Calculated properties

orthorhombic Br<sub>2</sub>H<sub>2</sub>HgSe (Cmc2<sub>1</sub>)
functional: r2SCAN+SOC
valence spin splitting: 5 meV
valence spin splitting coefficient α: 0.08 eV Å
conduction spin splitting: 0.00 meV
conduction spin splitting coefficient α: 0.10 eV Å

rhombohedral Ag<sub>7</sub>O<sub>25</sub>Sb<sub>9</sub> (R3m), 121Sb Mössbauer parameters
functional: r²SCAN
mean isomer shift against InSb: 7.43 mm/s

monoclinic AcNpSe<sub>4</sub>Tl<sub>2</sub> (P2/m)
functional: r2SCAN+rVV10 shifted to the HSE06 gap
refractive index at 589 nm (perpendicular to the ab plane): 2.77
refractive index at 589 nm (along a): 2.92
refractive index at 589 nm (along b): 3.40

rhombohedral Cs<sub>2</sub>O<sub>12</sub>ScTe<sub>3</sub> (R-3m)
functional: r²SCAN
resistivity times mean free path along worst axis: 115 ×10⁻¹⁶ Ω m²
spin polarisation of current: -100 %

Li4MnTiO6 (C2)
functional: r2SCAN+U
bulk modulus: 120 GPa

rhombohedral Hf<sub>2</sub>PSe<sub>2</sub> (R-3m)
functional: r2SCAN+rVV10
calculated band gap with spin-orbit coupling: 0.00 eV

monoclinic Co<sub>2</sub>Ga<sub>5</sub>Ti<sub>4</sub> (P2/m)
functional: r²SCAN
field gradient Vzz (Co): 6.77 ×10²¹ V/m²
field gradient's asymmetry (Co): 0.36
quadrupole coupling size (Co): 68.8 MHz
highest NQR line (Co): 14.5 MHz

orthorhombic AuLa<sub>2</sub>N (Pnma)
functional: r2SCAN+rVV10
electrons per atom (filled shells, N 2p): 3.8
band centre from the Fermi level (filled shells, N 2p): -2.86 eV